Simulation summary

- K2AlInTe4 in I-42m: hybrid DFT (HSE06) calculated band gap 2.12 eV
- Sr3Bi2Se6 in R-3m: MACE-MPA-0+D3(BJ) (machine-learned potential) shear modulus (VRH average) 23.69 GPa, VRH Young's modulus 60.09 GPa, stiffness matrix element C11 79.65 GPa, stiffness matrix element C12 24.51 GPa, stiffness matrix element C13 30.07 GPa, stiffness matrix element C33 61.79 GPa